DFT results

zirconium titanium niobium nitride Zr$_{2}$TiNbN$_{4}$ [P3m1]; r²SCAN+SOC; calculated band gap: 0.00 eV
Sr$_{2}$SCl$_{2}$ [P$\bar{3}$m1]; HSE06+D3; calculated band gap: 4.89 eV
RbTlCuAuI$_{4}$ [C2]; PET-OMat-S (machine-learned potential); atomic volume: 43.0 Å³ per atom
TeO$_{3}$ (tellurium trioxide) [R$\bar{3}$c], P = 8 GPa; PET-OMat-S+D3(BJ) (machine-learned potential); lattice thermal conductivity (κ$_{xx}$ + κ$_{yy}$ + κ$_{zz}$)/3 at 300 K: 60.95 W m⁻¹ K⁻¹; lattice contribution to the thermal conductivity normal to the c axis at 300 K: 52.58 W m⁻¹ K⁻¹; c-axis component of the lattice thermal conductivity tensor at 300 K: 77.70 W m⁻¹ K⁻¹; orientation-averaged phonon thermal conductivity at 300 K for isotopically pure material: 63.42 W m⁻¹ K⁻¹
RbNa$_{2}$BN$_{2}$ [I4/mmm]; LDA; calculated band gap: 2.19 eV
potassium silver gold selenide KAgAu$_{2}$Se$_{2}$ [C2/m]; r2SCAN; formation energy: -0.50 eV/atom
CdHe$_{2}$TiF$_{6}$ [Fm$\bar{3}$m]; r2SCAN; formation energy: -2.59 eV/atom
TiAg$_{3}$ intermetallic [P6$_{3}$/mmc], biaxially strained by -2% in the (0001) plane; MACE-MPA-0 (machine-learned potential) (remark: without LO-TO splitting); top zone-centre optical mode: 194 cm^-1
MoPd$_{2}$ intermetallic [Immm]; LDA; atomic volume: 14.2 Å³ per atom
ZrSi$_{3}$C$_{4}$ [Amm2]; PBEsol; B$_{0}$: 188 GPa
CaLaRhPt intermetallic [Amm2]; HISS; calculated band gap: 0.00 eV
MnP-type palladium monogermanide [Pnma]; PBEsol+DMFT; calculated band gap: 0.00 eV
NaCd$_{2}$InSe$_{3}$S [Cm]; r2SCAN; formation energy: -0.89 eV/atom
TaMoAsP [Imm2]; r²SCAN-L; DOS within ~0.2 eV of E$_{F}$: 0.388 states/eV per atom; mean Fermi speed: 4.603 10⁵ m/s
Sc2SbTe [R-3m], on the lattice of Sc2SbSe; PET-OMat-S (machine-learned potential); lowest Γ-point phonon frequency excluding acoustic modes (imaginary reported as negative): 136.4 cm^-1
Sc$_{3}$RhNi$_{2}$ intermetallic [P4/mmm]; PBEsol; B$_{0}$: 129 GPa